Simulation summary

MFM capacitor at V = 0 (film: Pca21 HfO₂ (001), both electrodes: Mo (110)), 8 cation planes thick, bcc Mo strained to fit the film, abrupt single-domain model, polarization counted from cubic fluorite, with 1/2 O removed for each outermost cation at its top interface, polarized away from the top interface | LDA on r2SCAN+rVV10 geometries (remark: not checked against measurements) | top-contact Schottky barrier for electrons minus that of the stoichiometric contact -0.21 eV